{"formula": "InNaP₂Se₃S₃", "sg": "P1, no. 1", "xc": "rVV10", "calculated minimum direct band gap [eV]": 1.436}
{"formula": "AlLaSeS", "sg": "Pm, no. 6", "case": "(001) in-plane biaxial strain of +0.8%", "xc": "DFT-HSE06", "calculated minimum direct band gap [eV]": 1.377}